Q: What does r²SCAN+rVV10 give for individual V atom on a free-standing 1H-WSe₂ membrane with a hole of one W atom and the six Se atoms bonded to it (adsorption configuration, supercell of 74 atoms excluding the adatom)?
A: The highest occupied level relative to vacuum on the atom side is -5.24 eV and the ε_LUMO relative to E_vac on the atom's side is -4.59 eV.